Computed values

Formula & Symmetry & Theory & Colour parameter L* & a* & b* coordinate in CIELAB colour space & C* \\
\hline
Y4SiCBi & Cmcm & DFT (r2SCAN) & 70 & -2 & 2 & 2 \\